First-principles data

compound	symmetry	case	method	result	lab value
trigonal WHfS3Te	P3m1, No. 156	at a pressure of 0.5 GPa	r²SCAN+D3(BJ)	cell parameter a 3.478 angstrom; c 12.31 angstrom; crystallographic density Dx 7.543 g/cm3; mean nearest-neighbour distance 2.525 angstrom	-
BaSrRu2O6	Imm2	-1.6% biaxial strain in the (001) plane	GGA-PBE	cell parameter a 5.572 angstrom; unit-cell parameter b 7.869 angstrom; c 5.782 angstrom; crystallographic density Dx 6.853 g/cm3; mean nearest-neighbour distance 2.119 angstrom; shortest Sr nearest-neighbour distance 2.553 angstrom	-
orthorhombic BeBrCl	Pbam, No. 55	-3% [001] uniaxial strain	PBE+D3(BJ)	cell parameter a 5.396 angstrom; unit-cell parameter b 10.35 angstrom; c 5.177 angstrom; crystallographic density Dx 2.856 g/cm3; mean nearest-neighbour distance 2.073 angstrom; shortest Br nearest-neighbour distance 2.179 angstrom	-
BaSrZr2O6	Amm2	+1% biaxial strain in the (001) plane	GGA-PBEsol	cell parameter a 8.401 angstrom; unit-cell parameter b 5.942 angstrom; c 5.853 angstrom; crystallographic density Dx 5.721 g/cm3; mean nearest-neighbour distance 2.223 angstrom; shortest Zr nearest-neighbour distance 2.068 angstrom	-
Cu2Ga3Al3	P-4m2	-	GGA-PBEsol	cell parameter a 3.890 angstrom; c 7.938 angstrom; crystallographic density Dx 5.766 g/cm3; mean nearest-neighbour distance 2.751 angstrom; shortest Al nearest-neighbour distance 2.751 angstrom; maximum first-shell bond length around aluminum 2.781 angstrom	-
RuFe2Ni	P4/mmm	-	GGA-PBEsol	cell parameter a 2.980 angstrom; c 5.197 angstrom; crystallographic density Dx 9.769 g/cm3; mean nearest-neighbour distance 2.443 angstrom; shortest Ru nearest-neighbour distance 2.526 angstrom; maximum first-shell bond length around ruthenium 2.599 angstrom	-
cubic zirconium vanadium carbide Zr3VC4	Pm-3m, No. 221	-	r²SCAN	cell parameter a 4.597 angstrom; crystallographic density Dx 6.369 g/cm3; mean nearest-neighbour distance 2.299 angstrom; shortest Zr nearest-neighbour distance 2.299 angstrom; maximum first-shell bond length around zirconium 2.299 angstrom	-
tetragonal Pb2ZrTiO6 (lead zirconate titanate 50/50)	I4mm, No. 107	biaxially strained by +2% in the (001) plane	GGA-PBEsol	cell parameter a 5.774 angstrom; c 8.127 angstrom; crystallographic density Dx 7.960 g/cm3; mean nearest-neighbour distance 2.064 angstrom; shortest Zr nearest-neighbour distance 1.942 angstrom; maximum first-shell bond length around zirconium 2.256 angstrom	-
marcasite-type iron diphosphide	Pnnm, No. 58	-	GGA-PBEsol	cell parameter a 4.919 angstrom; unit-cell parameter b 5.581 angstrom; c 2.684 angstrom; crystallographic density Dx 5.308 g/cm3; mean nearest-neighbour distance 2.214 angstrom	a = 4.99 Å (oP6, on the paper's own axes), density 5.12 g/cm³ (X-ray)
tetragonal lanthanum cobalt tin oxide La2CoSnO6	P4/mmm, No. 123	at a pressure of 6 GPa	GGA-PBEsol	cell parameter a 3.899 angstrom; c 7.837 angstrom; crystallographic density Dx 7.688 g/cm3; mean nearest-neighbour distance 2.060 angstrom; shortest Co nearest-neighbour distance 1.897 angstrom; maximum first-shell bond length around cobalt 1.949 angstrom	-
Cu2ZnSnO4	P4mm	at 1.5 GPa	r²SCAN+D3(BJ)	cell parameter a 3.814 angstrom; c 7.363 angstrom; crystallographic density Dx 5.817 g/cm3; mean nearest-neighbour distance 1.971 angstrom; shortest Cu nearest-neighbour distance 1.928 angstrom; maximum first-shell bond length around copper 1.939 angstrom	-
tetragonal Mo-Cu-Ni-Al compound Mo2CuNiAl8	P4/mmm, No. 123	-	GGA-PBEsol	cell parameter a 6.105 angstrom; c 5.525 angstrom; crystallographic density Dx 4.274 g/cm3; mean nearest-neighbour distance 2.540 angstrom	-
monoclinic Sr-Ni-Au-Sn compound Sr3Ni2Au6Sn3	C2/m, No. 12	-	GGA-PBE	cell parameter a 17.08 angstrom; unit-cell parameter b 4.530 angstrom; c 9.873 angstrom; conventional unit cell angle β 124.1 °	-
orthorhombic tungsten molybdenum rhenium sulfide W2MoReS8	Pmm2, No. 25	+0.75% [100] uniaxial strain	PBE+D3(BJ)	cell parameter a 3.162 angstrom; unit-cell parameter b 12.09 angstrom; c 5.453 angstrom; crystallographic density Dx 7.221 g/cm3; mean nearest-neighbour distance 2.396 angstrom; shortest Re nearest-neighbour distance 2.365 angstrom	-
monoclinic sodium gadolinium iodide Na3GdI6	C2, No. 5	-	PBE+U	cell parameter a 8.019 angstrom; unit-cell parameter b 13.67 angstrom; c 8.049 angstrom; conventional unit cell angle β 109.6 °	-
t-tellurium	-	-	GGA-PBEsol	cell parameter a 4.314 angstrom; c 5.961 angstrom; crystallographic density Dx 6.616 g/cm3; mean nearest-neighbour distance 2.912 angstrom; closest interatomic contact involving tellurium 2.912 angstrom	a = 4.46 Å (trigonal), density 6.25 g/cm³ (hexagonal chains, 298 K)